Task: estimate the rev-vdW-DF2 result for neutral C at an interstitial site in NaBa3Ru2O9 [P-3m1, No. 164] (calculated in a cell of 30 atoms).
Answer: electronic DOS in a window of about ±0.4 eV centered on the Fermi energy 0.501 states/eV per atom